DFT results

At the r²SCAN+rVV10 level, bare Al(110) following iodine adsorption, 6.7 × 10¹⁴ cm⁻² I added (periodic surface cell, 0.90 nm² in area) (remark: this method missed its lab check on level shifts) shows a work function change upon surface modification of 0.55 eV.